DFT results

WC gives a tetragonal Pd2Ni(001) slab (space group I4/mmm, tetragonal) (film 21.8 angstroms in thickness) (remark: doubtful: it includes the strain energy of another functional's geometry) a γ_surf of 1.77 J/m2.
r2SCAN+D3(BJ)-ATM gives B on the Al site (B_Al) (site 3 of 3) in monoclinic In2Ga2Al3N7 (space group Cm, monoclinic) (1/6 substitution) a substitution energy E_sub of 2.87 eV.
PBEsol gives Si substituting for Ga in Hf2TiGa2 (space group P4/mbm) (1 in 12) (remark: doubtful: the cells may be in different spin or electronic states, so their differences needn't come from the stated change) a spin polarisation of the electronic states near the Fermi level of 0.06 %, a total magnetic moment per cell of 2.84 μ_B and a maximum spin magnetic moment on a single atom of 0.556 μ_B.
HSE06 predicts that the neutral Cu vacancy (V_Cu) in hexagonal Ca2Cu3Ge (space group P63/mmc, hexagonal) (36-atom simulation cell, with respect to the elemental phases) (remark: doubtful: it includes the strain energy of another functional's geometry) has a formation enthalpy of 0.82 eV.
PBEsol predicts that tetragonal Ni2AuZn (space group I4/mmm, tetragonal) has a cell volume per atom of 12.7 A^3/atom.
PET-OMat-S (machine-learned potential) predicts that tetragonal PbSiGe6 (space group I-4, tetragonal) has a formation enthalpy of 0.11 eV atom⁻¹.
r2SCAN-L gives Sb substituting for Te (next to 1 Nb and 2 W) in NbW2MoTe8 (space group Pmm2) (1 in 16) (remark: doubtful: it includes the strain energy of another functional's geometry) a substitution energy E_sub of 1.14 eV.
HSE06 gives trigonal RbLiPdF6 (space group P312, trigonal) a computed electronic band gap of 4.74 eV.